DFT results

When the (110) surface of SrLaCoH6 (strontium lanthanum cobalt hydride) in F-43m (7.7 Å film) is calculated with PBEsol (remark: doubtful), the net moment is 0.1 μB per atom.
We ran AM05 on the (10-10) intermetallic CaPtSn surface in P-62m (6.4 Å film) (remark: doubtful: it includes the strain energy of another functional's geometry) and found that its surface energy is 1.1 J/m².
We ran HSE06 on the (100) surface of AgSbSe3 in C2/m (20.4 Å film) and found that its density of states within about 0.2 eV of the Fermi level is 0.434 states/eV per atom.
We ran PBEsol on a neutral N vacancy (VN) in Hf3N (hafnium nitride) in P6322 (24-atom cell, Hf-rich) and found that its defect formation energy is 0.3 eV.
When the (110) intermetallic Y2CuGa surface in Fm-3m (7.4 Å film) is calculated with optB88-vdW, the density of states within about 0.2 eV of the Fermi level is 0.768 states/eV per atom.
We ran r2SCAN on RuSnPb in Ima2 and found that its density is 11.43 g/cm³, its mean distance to the nearest neighbour is 2.811 Å, its lattice constant a is 5.860 Å, its lattice constant b is 6.521 Å, its lattice constant c is 6.497 Å and its mean distance from Sn to its 15 nearest neighbours is 3.285 Å.
We ran PET-MAD-S 1.6 (machine-learned potential) on RbK2I3 (rubidium potassium iodide) in P-3m1 (remark: without LO-TO splitting) and found that its top optical phonon is 127 cm⁻¹.
We ran PBEsol on a neutral Au-on-Sc antisite (14-fold site) in Sc3CoAu2 in P4/mmm (24-atom cell) and found that its density of states within about 0.4 eV of the Fermi level is 0.660 states/eV per atom, its spin polarisation near the Fermi level is 1.74 %, its net spin moment of the cell is 1.789 μB and its largest spin moment on one atom is 0.738 μB.
We ran HSE12s on Ta incorporated on the Ba sublattice (TaBa) in cubic BaFeO3 (1 in 8) and found that its largest spin moment on one atom is 4.111 μB.
When GeSSe in P21/c is calculated with r²SCAN+D3(BJ), the volume is 26 Å³ per atom.
When the (101) surface of WGe2 in I4/mmm (15.3 Å film) is calculated with HSEsol, the calculated band gap is 0.0 eV.
When the (100) surface of MgHg2S3 (magnesium mercury sulfide) in Cmc21 (6.1 Å film) is calculated with r2SCAN, the calculated smallest direct gap is 2.562 eV.
When Fr2PdF4 in P4/mmm is calculated with r²SCAN+D3(BJ)-ATM, the calculated widest gap near the Fermi level is 2.396 eV and the calculated gap between filled and empty levels is 2.396 eV.
We ran optB86b-vdW on S incorporated on the I sublattice (SI) in H4NI in P4/nmm (1 in 8) and found that its net spin moment of the cell is 1.001 μB and its largest spin moment on one atom is 0.444 μB.
We ran PET-OMat-S (machine-learned potential) on Ti4Co3IrGe4 (titanium cobalt iridium germanide) in Pm and found that its energy of formation is -0.6 eV per atom.
We ran r²SCAN+SOC on the (110) surface of BeTlCl3 (beryllium thallium chloride) in C2/m (13.5 Å film) (remark: doubtful: it includes the strain energy of another functional's geometry) and found that its surface energy is 0.1 J/m².
We ran HSE06 on Zr incorporated on the Sc sublattice (ZrSc) (site 2 of 3) in Sc8C5 (scandium carbide) in C2/m (1 in 16) and found that its substitution energy is -0.1 eV.
When WMoGeSi3 in P4mm is calculated with SCAN, the density of states within about 0.4 eV of the Fermi level is 0.114 states/eV per atom.
When Ba incorporated on the Zr sublattice (BaZr) in ZrO2 (zirconium(IV) oxide) in Pca21 (1 in 16) is calculated with HSE06, the calculated widest gap near the Fermi level is 5.327 eV and the calculated gap between filled and empty levels is 5.327 eV. Experimentally, undoped ZrO2 (phase not stated) has a band gap of 5.8 eV.
When Al incorporated on the Zn sublattice (AlZn) in NaZnAsO4 (sodium zinc arsenate) in I-4 (1 in 5) is calculated with r2SCAN, the lattice constant a is 5.067 Å, the lattice constant c is 7.883 Å, the mean distance from the doped site to its 4 nearest neighbours is 1.758 Å and the change in volume per atom is 1.169 %.
We ran PBEsol on In substituting for Al in a sheet of AlAsSiS (1 in 12) and found that its substitution energy is 0.7 eV.
When the (100) surface of Zr3Se2 (zirconium selenide) in I4/mmm (5.5 Å film) is calculated with PBEsol, the work function is 3.7 eV.
When the (110) intermetallic MgZrPd2 surface in Fm-3m (11.4 Å film) is calculated with PBEsol, the surface energy is 1.5 J/m².
When intermetallic CoCu5 in Pm is calculated with HSE12 (remark: doubtful: this method may have relaxed the cell to another structure than the given one), the density of states within about 0.4 eV of the Fermi level is 0.236 states/eV per atom and the spin polarisation near the Fermi level is -5.70 %.
We ran r2SCAN on the (001) intermetallic YPdGa surface in Pnma (3.8 Å film) and found that its surface energy is 1.4 J/m².
We ran r2SCAN on CuGa2AsSe2 in I-4m2 and found that its calculated gap between filled and empty levels is 0.194 eV.
When Mg incorporated on the Pb sublattice (MgPb) in intermetallic LaPdPb in P31m (1 in 9) is calculated with r2SCAN, the density of states within about 0.4 eV of the Fermi level is 0.450 states/eV per atom.
When CdCoO2 (cadmium cobalt oxide) in P4/mmm is calculated with PET-OMat-S (machine-learned potential), the volume is 12 Å³ per atom.
When a neutral O interstitial in Sc5AlN6 in Pmmm (48-atom cell) is calculated with r2SCAN, the largest shift of a host atom is 0.611 Å.
When O substituting for F (next to 1 Sc) in ScAg2CoF7 in Imma (1 in 28) is calculated with r²SCANh (remark: not the ground state; doubtful), the calculated gap between filled and empty levels is 0.129 eV.
We ran CAM-B3LYP on a neutral Tl vacancy (VTl) in Na2TlInS4 (sodium thallium indium sulfide) in P2/m (32-atom cell) (remark: doubtful) and found that its calculated widest gap near the Fermi level is 3.052 eV and its calculated gap between filled and empty levels is 3.052 eV.
We ran PET-OMAD-S (machine-learned potential) on MgZn4S3Te2 in R3m and found that its lowest optical phonon at the zone centre (negative if imaginary) is 24.35 cm⁻¹.